DFT results

At the PBEsol ΔSCF on r2SCAN+rVV10 geometries level, an N atom (in C7H12NOZr; bonded to 2 C and Zr, and to Hf of the surface) of the adsorbed product of the step O-Zr(C5H5)(NMe2)2* + H2O → O-Zr(C5H5)(NMe2)(OH)* + HNMe2 (earlier: ZrCp(NMe2)3 binds at O-H and loses NMe2 as HNMe2) on hydroxylated monoclinic HfO2(-111) surface (2.3 terminal OH/nm², 2.3 bridging OH/nm²) (coverage 0.76 per nm²) (remark: not checked against measurements; the product may have lower forms) shows a core-level N 1s binding-energy shift (relative to N bonded to 2 C and Zr in gaseous ZrCp(NMe2)3, a mean over 3 such atoms) of 0.24 eV. At the r2SCAN ΔSCF on r2SCAN+rVV10 geometries level, an N atom (bonded to 2 C and Zr, and to Zr of the surface; one of 2 alike) of intact adsorbed Zr(NEtMe)4 on OH-terminated m-ZrO2(-111) (4.5 bridging OH nm⁻²) (coverage 0.75 per nm²) (remark: not checked against measurements; a bond of the surface opens) shows a core-level N 1s binding-energy shift (relative to N bonded to 2 C and Zr in gaseous Zr(NEtMe)4) of -0.45 eV, an initial-state part of the N 1s shift (relative to N bonded to 2 C and Zr in gaseous Zr(NEtMe)4) of 0.69 eV and a final-state (screening) part of the N 1s shift (relative to N bonded to 2 C and Zr in gaseous Zr(NEtMe)4) of -1.14 eV. According to HSE06 ΔSCF on r2SCAN+rVV10 geometries, an N atom (bonded to 2 C and Sn; N-C 1.44 Å, N-Sn 2.04 Å) of intact adsorbed Sn(NMe2)4 on bare (0001)-oriented β-Si3N4 surface (coverage 0.67 per nm²) (remark: not checked against measurements; the surface is metastable, as it has a lower form) has a core-level N 1s binding-energy shift (relative to N bonded to 2 C and Sn in gaseous Sn(NMe2)4) of 0.59 eV. At the PBEsol ΔSCF on r2SCAN+rVV10 geometries level, an N atom (bonded to 2 C and Zr) of intact adsorbed ZrCp(NMe2)3 on clean Al(111) (coverage 0.91 per nm²) (remark: not checked against measurements; partly dissociated, with a bond stretched by over 18%; the hole is probably overscreened in this small cell; a charge-transfer final state, so the main line may lie higher) shows a core-level N 1s binding-energy shift (relative to N bonded to 2 C and Zr in gaseous ZrCp(NMe2)3, a mean over 3 such atoms, after adding the adsorbate-free surface's work function) of -0.42 eV. At the HSE06 ΔSCF level, an N atom (bonded to 4 Ga at 1.95 to 1.97 Å; 3.2 Å from the defect's centre; 3.4 Å into the GaN from the interface) at an N vacancy (charge +1; 4.4 Å into the GaN from the interface) in a stack of SiO2 layer on the (1-100) surface of GaN (remark: atoms' shifts narrowly missed their lab check; one small model of the interface) shows a core-level N 1s binding-energy shift (relative to the same atom without the defect) of 0.45 eV. At the PBEsol ΔSCF on r2SCAN+rVV10 geometries level, an N atom (in C6H18N3Ti; bonded to 2 C and Ti; one of 3 alike) of reacted Ti(NMe2)4 (split into C6H18FN3Ti (with F from the slab, with no bond to the surface) and C2H6N (on Si)) on F/Si(100)-(2×1) (1 ML, one F per dimer atom) (coverage 0.85 per nm²) (remark: not checked against measurements; other products may be lower) shows a core-level N 1s binding-energy shift (relative to N bonded to 2 C and Ti in gaseous Ti(NMe2)4) of 0.84 eV. At the PBEsol ΔSCF on r2SCAN+rVV10 geometries level, an N atom (in C2H6N; bonded to 2 C, and to In of the surface) of the adsorbed product of the step Hf(NMe2)4 → Hf(NMe2)3* + NMe2* on bare InAs(110) (coverage 0.64 per nm²) (remark: not checked against measurements; the product may have lower forms) shows a core-level N 1s binding-energy shift (relative to N bonded to 2 C and Hf in gaseous Hf(NMe2)4) of -1.31 eV. At the PBEsol ΔSCF on HSE06 geometries level, an N atom (bonded to 1 Si at 1.80 Å and 3 Ga at 2.00 to 2.02 Å; 3.3 Å from the defect's centre; 0.5 Å into the Al0.25Ga0.75N from the interface at the N face (000-1) of Al0.25Ga0.75N) at an N dangling bond (backed by two Al and one Ga) with O in place of the N (charge 0; 1.0 Å into the Al0.25Ga0.75N from the interface at the N face (000-1) of Al0.25Ga0.75N) in a stack of Al0.25Ga0.75N/SiO2 heterostructure formed on the polar surfaces of Al0.25Ga0.75N (remark: atoms' shifts narrowly missed their lab check; one small model of the interface) shows a core-level N 1s binding-energy shift (relative to the mean line inside the Al0.25Ga0.75N without the defect) of 0.97 eV, an initial-state part of the N 1s shift (relative to the mean line inside the Al0.25Ga0.75N without the defect) of 0.83 eV and a final-state (screening) part of the N 1s shift (relative to the mean line inside the Al0.25Ga0.75N without the defect) of 0.14 eV. At the HSE06 ΔSCF on r2SCAN geometries level, a defect pair of indium incorporated on the gallium sublattice and interstitial gallium in wurtzite GaN (No. 186) (charge +3, atom: N with 3 Ga at 1.92 to 1.94 Å and 1 In at 2.10 Å, 2.1 Å from the defect) (remark: such values missed their lab check) shows a core-level N 1s binding-energy shift (relative to the perfect crystal) of 0.82 eV. At the r2SCAN ΔSCF on HSE06 geometries level, an N atom (bonded to 3 Si at 1.85 to 1.87 Å and 1 Se at 1.93 Å; bonded to the added Se; 3.4 Å into the amorphous Si3N4 from the interface) at an N dangling bond (backed by two Si) with Se in place of the N (charge +2; 5.3 Å into the amorphous Si3N4 from the interface) in a stack of SiO2 film on Si3N4 (remark: atoms' shifts narrowly missed their lab check; one small model of the interface) shows a core-level N 1s binding-energy shift (relative to the mean line inside the amorphous Si3N4 without the defect) of 2.31 eV. At the r2SCAN ΔSCF level, a defect pair of cadmium incorporated on the indium sublattice and nitrogen incorporated on the phosphorus sublattice in zinc-blende InP (charge -1, atom: N with 3 In at 2.20 to 2.21 Å and 1 Cd at 2.30 Å, part of the defect) (remark: such values missed their lab check; one k-point can split like atoms by about 0.3 eV) shows a core-level N 1s binding-energy shift (relative to N on P's site at charge 0) of -0.55 eV, an initial-state part of the N 1s shift (relative to N on P's site at charge 0) of -0.58 eV and a final-state (screening) part of the N 1s shift (relative to N on P's site at charge 0) of 0.03 eV. At the HSE06 ΔSCF level, an N atom (bonded to 1 Al at 1.82 Å and 2 Ga at 1.85 to 1.87 Å; 3.6 Å from the defect's centre; 0.9 Å into the Al0.25Ga0.75N from the interface at the N face (000-1) of Al0.25Ga0.75N) at an N vacancy (charge +1; 2.3 Å into the amorphous Si3N4 from the interface at the N face (000-1) of Al0.25Ga0.75N) in a stack of Al0.25Ga0.75N/Si3N4 heterostructure formed on the polar surfaces of Al0.25Ga0.75N (remark: atoms' shifts narrowly missed their lab check; one small model of the interface; includes a wider rearrangement of the stack; a bond of the stack has broken; a lower structure may be missing) shows a core-level N 1s binding-energy shift (relative to the mean line inside the Al0.25Ga0.75N without the defect) of -1.36 eV. According to PBEsol ΔSCF on HSE06 geometries, an N atom (bonded to 1 H at 1.02 Å and 2 Si at 1.75 to 1.89 Å; 3.5 Å from the defect's centre; 1.9 Å into the amorphous Si3N4 from the interface at the N face (000-1) of GaN) at an N vacancy (charge -1; 5.3 Å into the amorphous Si3N4 from the interface at the N face (000-1) of GaN) in a stack of Si3N4 on the polar faces of GaN (remark: atoms' shifts narrowly missed their lab check; one small model of the interface) has a core-level N 1s binding-energy shift (relative to the same atom without the defect) of -0.68 eV, an initial-state part of the N 1s shift (relative to the same atom without the defect) of -0.64 eV and a final-state (screening) part of the N 1s shift (relative to the same atom without the defect) of -0.04 eV. At the HSE06 ΔSCF on r2SCAN+rVV10 geometries level, an N atom (in C4H12GaN2; bonded to 2 C and Ga, and to Zn of the surface) of the adsorbed product of the step O-H* + Ga(NMe2)3 → O-Ga(NMe2)2* + HNMe2 on hydroxylated wurtzite ZnO(0001), with 5.6 bridging OH per nm² (coverage 0.92 per nm²) (remark: not checked against measurements; the slab has an unscreened polarization field; the product may have lower forms) shows a core-level N 1s binding-energy shift (relative to N bonded to 2 C and Ga in gaseous Ga(NMe2)3) of -1.89 eV. According to r2SCAN ΔSCF on r2SCAN+rVV10 geometries, an N atom (in C2H6N; bonded to 2 C, and to Si of the surface) of the adsorbed product of the step SiMe3(NMe2) → SiMe3* + NMe2* on bare α-quartz SiO2(0001), closed by siloxane bridges (coverage 0.70 per nm²) (remark: not checked against measurements; the product may have lower forms) has a core-level N 1s binding-energy shift (relative to N bonded to 2 C and Si in gaseous SiMe3(NMe2)) of 0.41 eV, an initial-state part of the N 1s shift (relative to N bonded to 2 C and Si in gaseous SiMe3(NMe2)) of 1.32 eV and a final-state (screening) part of the N 1s shift (relative to N bonded to 2 C and Si in gaseous SiMe3(NMe2)) of -0.91 eV. According to PBEsol ΔSCF on r2SCAN+rVV10 geometries, an N atom (bonded to H and 2 C, and to Mo of the surface) of intact adsorbed HNEtMe on bare Mo(110) (coverage 0.89 per nm²) (remark: not checked against measurements) has a core-level N 1s binding-energy shift (relative to N bonded to H and 2 C in gaseous HNEtMe, after adding the adsorbate-free surface's work function) of -0.06 eV.